DFT results

When Mo on Mg's site in rutile MgF2 (space group P42/mnm) is calculated with DD-RSH-CAM, the emission linewidth at 300 K for electron capture by the +2 charge state is 0.94 eV. We ran hybrid DFT (HSE06) on Sb_{Se} in α-As2Se3 (4e Wyckoff site, 2 As neighbours, mean distance 2.45 Å) (remark: not checked against measurements) and found that its spectral width of the emission at T = 300 K (h⁺ capture, initial q = -1) is 0.21 eV.